With RPBE-D3//r²SCAN+rVV10, we obtain for Hf(NEt2)4 adsorbed on hydroxylated monoclinic HfO2(-111), with 2.3 terminal OH and 2.3 bridging OH per nm² (coverage 0.57 per nm², reacted: HfC16H41N4 (with H from the surface, on O)) (remark: not checked against measurements; other products may be lower) a reactive chemisorption energy, gas-phase reference (negative = exothermic) of -2.07 eV.
Calculations on CF2 adsorbed on hydroxylated hexagonal La2O3(0001), with 10.0 OH per nm² (coverage 0.83 per nm², reacted: split into CO (with O from the surface, unbound) and 2 × F (on La), 2 C-F bonds opened) with HSE06-D3//r²SCAN+rVV10 (remark: not checked against measurements; one of several forms of this termination; the surface is metastable, as it has a lower form; other products may be lower) yield a reactive chemisorption energy, gas-phase reference (negative = exothermic) of -4.40 eV.
Calculations on Hf(NMe2)4 adsorbed on Ge(100)-(2×1), with one Cl on each dimer atom (coverage 0.78 per nm², reacted: HfC8H24N4Cl (with Cl from the surface, on Ge)) with r²SCAN+rVV10 (remark: not checked against measurements; other products may be lower) yield a reactive chemisorption energy, gas-phase reference (negative = exothermic) of -1.30 eV.
Calculations on tBuCOOH adsorbed on dried amorphous SiO2, with strained, exposed Si and 1.4 free OH per nm² (coverage 0.69 per nm², reacted: split into C5H9O2 (on Si) and H (on O), 1 O-H bond opened) with ωB97M-V//r²SCAN+rVV10 (remark: the same calculation in r2SCAN+rVV10 missed its lab check; one small patch, and a learned potential made the glass; the surface is metastable, as it has a lower form; other products may be lower) yield a reactive chemisorption energy, gas-phase reference (negative = exothermic) of -3.01 eV.
Calculations on benzaldehyde adsorbed on Si(100)-(2×1), with one Cl on each dimer atom (coverage 0.85 per nm², reacted: its O on 1 Si, 1 of its C on 1 Si, inserted into a surface bond, and in the surface 1 Si-Si bond opened) with HSE06-D3//r²SCAN+rVV10 (remark: not checked against measurements; other products may be lower) yield a reactive chemisorption energy, gas-phase reference (negative = exothermic) of -1.01 eV.
With r²SCAN+rVV10, we obtain for SiH3(NMe2) adsorbed on Ru(0001), with a quarter layer of O in hcp hollows (2×2) (coverage 0.99 per nm², reacted: split into SiC2H7N (on Ru) and 2 × H (on Ru), 2 Si-H bonds opened) (remark: not checked against measurements; other products may be lower) a reactive chemisorption energy, gas-phase reference (negative = exothermic) of -3.16 eV.
With HSE06-D3//r²SCAN+rVV10, we obtain for TaBr5 on hydroxylated α-Al2O3(0001) with 15.3 bridging OH per nm² (coverage 0.73 per nm², reacted: TaOHBr5 (with OH from the surface, unbound)) (remark: not checked against measurements; other products may be lower) a reactive chemisorption energy, gas-phase reference (negative = exothermic) of -1.70 eV.
With r²SCAN+rVV10, we obtain for SF6 adsorbed on the clean TiN(100) surface (coverage 0.86 per nm², reacted: split into SF2 (unbound) and 4 × F (on Ti), 4 S-F bonds opened) (remark: this method missed its lab check) a reactive chemisorption energy, gas-phase reference (negative = exothermic) of -8.02 eV.
Calculations on SiH4 adsorbed on the clean RuAl(110) surface (coverage 1.00 per nm², reacted: split into SiH2 (on Ru) and 2 × H (on Ru), 2 Si-H bonds opened) with vdW-DF2 (remark: the same calculation in r2SCAN+rVV10 missed its lab check) yield a reactive chemisorption energy, gas-phase reference (negative = exothermic) of -1.51 eV.
With ωB97M-V//r²SCAN+rVV10, we obtain for AlMe2(OiPr) adsorbed on hydroxylated rutile SnO2(110), with 4.7 terminal OH and 4.7 bridging OH per nm² (coverage 0.78 per nm², reacted: AlC5H14O (with H from the surface, on O)) (remark: not checked against measurements; depends on the slab's thickness; counts from the monomer, though the vapour can be largely dimers) a reactive chemisorption energy, gas-phase reference (negative = exothermic) of -2.33 eV.
With rev-vdW-DF2//r²SCAN+rVV10, we obtain for InMe3 adsorbed on bare bixbyite In2O3(111) (coverage 0.56 per nm², reacted: split into InC2H6 (on O) and CH3 (on O), 1 In-C bond opened) (remark: not checked against measurements; electrons probably enter the slab's conduction band, so it's sensitive to the cell and method; other products may be lower) a reactive chemisorption energy, gas-phase reference (negative = exothermic) of -2.50 eV.
With ωB97M-V//r²SCAN+rVV10, we obtain for H2O2 adsorbed on the hydrogen-terminated Si0.5Ge0.5(100) surface with a (2×1) dimer reconstruction and a single H on each dimer atom (coverage 0.82 per nm², reacted: split into 2 × OH (on Si), 1 O-O bond opened) (remark: not checked against measurements; one random arrangement of the alloy; other products may be lower) a reactive chemisorption energy, gas-phase reference (negative = exothermic) of -5.42 eV.
Calculations on adsorption structure of SiH3(NiPr2) on bare, non-hydroxylated β-Ga2O3(010) (coverage 0.73 per nm², reacted: split into SiC6H16N (on Ga and O) and H (on Ga), 1 Si-H bond opened) with ωB97M-V//r²SCAN+rVV10 (remark: not checked against measurements; the surface is metastable, as it has a lower form; other products may be lower) yield a reactive chemisorption energy, gas-phase reference (negative = exothermic) of -3.67 eV.
Calculations on Pt(MeCp)Me3 adsorbed on bare W(110) (coverage 0.88 per nm², reacted: split into PtC8H13 (on W) and CH3 (on W), 3 Pt-C bonds opened) with rev-vdW-DF2 (remark: the same calculation in r2SCAN+rVV10 missed its lab check; other products may be lower) yield a reactive chemisorption energy, gas-phase reference (negative = exothermic) of -4.20 eV.
With vdW-DF2, we obtain for SF6 adsorbed on bare cubic TaN(100), distorted (coverage 0.65 per nm², reacted: split into SF2 (on Ta) and 4 × F (on Ta), 4 S-F bonds opened) (remark: the same calculation in r2SCAN+rVV10 missed its lab check; the clean slab has a lower form in this method; the thin slab distorts; the surface is metastable, as it has a lower form) a reactive chemisorption energy, gas-phase reference (negative = exothermic) of -12.49 eV.
Calculations on WOCl4 adsorbed at the bare (101) facet of anatase-phase TiO2 (coverage 0.86 per nm², reacted: split into WOCl3 (on O and Ti) and Cl (on Ti), 1 W-Cl bond opened) with HSE06-D3//r²SCAN+rVV10 (remark: not checked against measurements; other products may be lower) yield a reactive chemisorption energy, gas-phase reference (negative = exothermic) of -2.08 eV.
Calculations on atomic O adsorbed on β-Si3N4(10-10) with 4.5 NH2 and 4.5 NH per nm² (coverage 0.76 per nm², reacted: NOH2 (with NH2 from the surface, on Si)) with HSE06-D3//r²SCAN+rVV10 (remark: not checked against measurements; other products may be lower) yield a reactive chemisorption energy, gas-phase reference (negative = exothermic) of -3.27 eV.
Calculations on SiHMe3 adsorbed on bare Mo(110) (coverage 0.89 per nm², reacted: split into SiC3H9 (on Mo) and H (on Mo), 1 Si-H bond opened) with rev-vdW-DF2 (remark: the same calculation in r2SCAN+rVV10 missed its lab check; other products may be lower) yield a reactive chemisorption energy, gas-phase reference (negative = exothermic) of -1.90 eV.
Calculations on trisilylamine adsorbed on bare Pt(111) (coverage 0.94 per nm², reacted: split into Si3NH3 (on Pt) and 6 × H (on Pt), 6 Si-H bonds opened) with r²SCAN+rVV10 (remark: this method missed its lab check) yield a reactive chemisorption energy, gas-phase reference (negative = exothermic) of -7.60 eV.
Calculations on GaCl3 adsorbed on OH-terminated amorphous InGaZnO4 (6.9 OH nm⁻²) (coverage 0.86 per nm², reacted: split into GaCl2 (on O) and Cl (on Zn), 1 Ga-Cl bond opened) with ωB97M-V//r²SCAN+rVV10 (remark: not checked against measurements; one small patch, and a learned potential made the glass; counts from the monomer, though the vapour can be largely dimers; the surface is metastable, as it has a lower form; other products may be lower) yield a reactive chemisorption energy, gas-phase reference (negative = exothermic) of -2.62 eV.
Calculations on HCl adsorbed on hydroxylated monoclinic ZrO2(-111), with 2.3 terminal OH, 2.3 bridging OH and 2.3 H2O per nm² (coverage 0.75 per nm², reacted: split into Cl (on Zr) and H (on O), 1 Cl-H bond opened) with ωB97M-V//r²SCAN+rVV10 (remark: not checked against measurements; other products may be lower) yield a reactive chemisorption energy, gas-phase reference (negative = exothermic) of -1.75 eV.
Calculations on NF3 adsorbed on the clean Ir(111) surface (coverage 0.98 per nm², reacted: split into NF (on Ir) and 2 × F (on Ir), 2 F-N bonds opened) with r²SCAN+rVV10 (remark: this method missed its lab check; other products may be lower) yield a reactive chemisorption energy, gas-phase reference (negative = exothermic) of -3.27 eV.
Calculations on MoO2Cl2 adsorbed on bare bixbyite Y2O3(111) (coverage 0.52 per nm², reacted: split into MoO2Cl (on O and Y) and Cl (on Y), 1 Mo-Cl bond opened) with ωB97M-V//r²SCAN+rVV10 (remark: not checked against measurements; other products may be lower) yield a reactive chemisorption energy, gas-phase reference (negative = exothermic) of -4.42 eV.
With ωB97M-V//r²SCAN+rVV10, we obtain for ZnEt2 adsorbed on bare GaAs(110) (coverage 0.74 per nm², reacted: split into ZnC2H5 (on As) and C2H5 (on Ga), 1 Zn-C bond opened) (remark: the same calculation in r2SCAN+rVV10 missed its lab check; other products may be lower) a reactive chemisorption energy, gas-phase reference (negative = exothermic) of -1.66 eV.
Calculations on ClF adsorbed on the clean Cu(111) surface (coverage 1.14 per nm², reacted: split into F (on Cu) and Cl (on Cu), 1 Cl-F bond opened) with RPBE (remark: the same calculation in r2SCAN+rVV10 missed its lab check) yield a reactive chemisorption energy, gas-phase reference (negative = exothermic) of -3.73 eV.
Calculations on SiMe3(NHSiMe3) adsorbed on bare Rh(111) (coverage 1.01 per nm², reacted: split into Si2C4H13N (on Rh) and 2 × CH3 (on Rh), 2 Si-C bonds opened) with rev-vdW-DF2 (remark: the same calculation in r2SCAN+rVV10 missed its lab check; other products may be lower) yield a reactive chemisorption energy, gas-phase reference (negative = exothermic) of -1.53 eV.
With HSE06-D3//r²SCAN+rVV10, we obtain for ZnMe2 adsorbed on hydroxylated wurtzite ZnO(0001), with 5.6 bridging OH per nm² (coverage 0.92 per nm², reacted: split into ZnCH3 (on O) and CH3 (on Zn), 1 Zn-C bond opened) (remark: not checked against measurements; the slab has an unscreened polarization field; other products may be lower) a reactive chemisorption energy, gas-phase reference (negative = exothermic) of -1.79 eV.